Simulation summary

monoclinic CaRu2SO5 [Cm, no. 8] | DFT-PBEsol | average nearest-neighbor distance around O (CN = 2): 1.939 Å | average nearest-neighbor distance around S (CN = 2): 2.268 Å
orthorhombic Al6S2OSe6 [Imm2, no. 44] | hybrid DFT (HSE06) | average nearest-neighbor distance around O (CN = 2): 1.694 Å